DFT results

Cr3Si-type V₃Ni, Sb substitutional on Ni (Sb_Ni), x_Sb = 12.5% | TASK | density of states within about 0.4 eV of the Fermi level: 1.151 states/eV per atom
SrCoRuGe₂ (I4̄m2, no. 119), neutral vacancy on the Ge sublattice (V_Ge), 25-atom supercell | PBEsol | density of states within about 0.4 eV of the Fermi level: 0.610 states/eV per atom
HfCuZn (P6̄m2, no. 187) | r2SCAN+SOC | formation energy: -0.2 eV per atom
Ti4VC2N3 (R3m), Sn substituting for Ti (site 1 of 4), 1 in 16 | SCAN+rVV10 (remark: doubtful: it includes the strain energy of another functional's geometry) | substitution energy: 7.1 eV
Sc₃Ir₂Cu (P4/mmm, no. 123) | r2SCAN+SOC | density of states within about 0.4 eV of the Fermi level: 0.435 states/eV per atom
Hf₆PtIn₂ (P6̄2m, no. 189) | PBEsol | density of states within about 0.4 eV of the Fermi level: 0.935 states/eV per atom
Y2CoAl4Ge2 (I4/mmm) | SevenNet-0 (machine-learned potential) | elastic constant C44: 18.23 GPa | Poisson's ratio (Hill average): 0.365 | longitudinal speed of sound in a polycrystal: 4.979 km/s | transverse speed of sound in a polycrystal: 2.294 km/s | elastic Debye temperature: 290.8 K
Ba₂Ir₃AgSn₄ (P4̄m2, no. 115), neutral vacancy on the Sn sublattice (V_Sn) (site 3 of 3), 30-atom supercell | HSE06 | density of states within about 0.4 eV of the Fermi level: 0.467 states/eV per atom
La₄IrRh₃Au₂ (Cm, no. 8) | PBEsol | volume: 22 Å³ per atom
Fe₄Pt₃Ni₇ (P4/mmm, no. 123) | PBEsol | density of states within about 0.4 eV of the Fermi level: 1.128 states/eV per atom | spin polarisation near the Fermi level: -42.01 % | shear modulus (Hill average): 98.29 GPa | Young's modulus (Hill average): 258.0 GPa | elastic constant C11: 412.8 GPa | elastic constant C12: 107.9 GPa
RbLaMo₂O₈ (P4/nnc, no. 126), Ba substitutional on Rb (Ba_Rb), substitution level 1/4 | PBEsol | substitution energy: -1.0 eV
Li₂CdSiS₄ (I4̄, no. 82), (100)-oriented surface, 5.6 Å thick layer | HSE06 | mean distance to the nearest neighbour: 2.218 Å | distance between the film's outermost nuclei: 4.031 Å | shortest distance between two atoms: 2.087 Å
BaAsF (Cmcm, no. 63), (001)-oriented surface, 4.3 Å thick layer | optPBE-vdW | work function: 3.6 eV
BaMg2Ga6 (Immm), Zn substituting for Ga (3-fold site), 1 in 24 | PBEsol | substitution energy: 0.2 eV
ZnB2C8N8 (P-3m1), sheet, 1 layer | r2SCAN+D3(BJ) | calculated band gap: 5.7 eV
NbWS₃Se, Sb substitutional on Se (Sb_Se) in a sheet, substitution level 1/6 | r2SCAN (remark: doubtful) | work function: 5.9 eV
InAl₂P₂As (Cm, no. 8) | HSEsol | calculated band gap: 2.1 eV
Ti4Ir7Si6 (Im-3m), Ta substituting for Ti, 1 in 8 | vdW-DF-cx | density of states within about 0.4 eV of the Fermi level: 0.791 states/eV per atom
KHgC2N2I (Cmcm), Rb substituting for K, 1 in 6 | LDA | calculated widest gap near the Fermi level: 2.427 eV | calculated gap between filled and empty levels: 2.427 eV
SrGe₂ (R3̄m, no. 166), (112̄0)-oriented surface, 8.2 Å thick layer | PBEsol | ionization energy: 3.3 eV
Zr2CoNi (P21/m), (010) surface, 8.0 Å film | HSE06 | work function: 3.9 eV
CaNi₂P₄ (Fddd, no. 70), (010)-oriented surface, 4.6 Å thick layer | HISS | calculated band gap: 0.0 eV
Cd5ZnSe6 (P31m), (10-10) surface, 12.8 Å film | PBEsol | ionization energy: 5.7 eV
ordered Ge₀.₅Si₅.₅C (Cm, no. 8), neutral vacancy on the C sublattice (V_C) (site 1 of 2), relative to the pure elements, supercell of 28 atoms | SevenNet-l3i5 (machine-learned potential) (remark: doubtful: a label or description may not fit the structure that was computed) | formation energy: 0.4 eV
HfV2O7 (Pa-3), Sc substituting for Hf, 1 in 4 | PBEsol | net spin moment of the cell: 1 μB | largest spin moment on one atom: 0.067 μB
ZrP₂O₆F₂, H substitutional on F (H_F) in a sheet, substitution level 1/6 | r2SCAN (remark: doubtful) | ionization energy: 7.8 eV
Ca2Ag2Al3Ga3 (C2) | r2SCAN | volume: 20 Å³ per atom
Ge₂AlTaO₆ (R3, no. 146), 2D slab, 2 ML | HSE06 (remark: doubtful) | ionization energy: 6.0 eV
LiRuO₃ (C2/m, no. 12), neutral vacancy on the O sublattice (V_O) (site 1 of 2), relative to the pure elements, supercell of 30 atoms | PBEsol | formation energy: 3.1 eV
BaAg₂VSe₄ (I222, no. 23) | HSE06 | calculated band gap: 0.0 eV
Fe₂Pd₅ (P1̄, no. 2), Mn substitutional on Fe (Mn_Fe), substitution level 1/8 | r2SCAN | lattice constant a: 4.660 Å | lattice constant b: 6.564 Å | lattice constant c: 7.107 Å | mean distance from the doped site to its 12 nearest neighbours: 2.742 Å | change in volume per atom: 0.484 %
Tm (Fm-3m), (001) surface, 7.5 Å film | PBEsol | surface energy: 0.7 J/m²